r2SCAN shifted to the HSE06 gap gives KO4PbV [Pnma, No. 62] a real part of the refractive index for E ∥ a at 589 nm of 2.10, a b-axis refractive index at 589 nm of 2.11 and a c-axis refractive index at 589 nm of 2.10.